First-principles data

Task: estimate the DFT-PBEsol result for Zr2PdAl3 (R-3m).
Answer: single-crystal elastic constant C33 245.1 GPa, single-crystal elastic constant C44 68.68 GPa, intraband plasma frequency ωp (isotropic average) 3.099 eV, ab-plane unscreened plasma frequency 2.813 eV, ωp ∥ c 3.604 eV and ρ0λ averaged over transport directions 16.36 10⁻¹⁶ Ω m²

Task: estimate the DFT-HSE06 result for Ti4AsSiN2 (P-6m2).
Answer: single-crystal elastic constant C33 379.5 GPa, single-crystal elastic constant C44 160.2 GPa, isotropic Poisson ratio (VRH) 0.272, vL (polycrystal) 7.930 km s⁻¹, aggregate shear-wave velocity VS 4.436 km s⁻¹ and Debye temperature (elastic) 635.4 K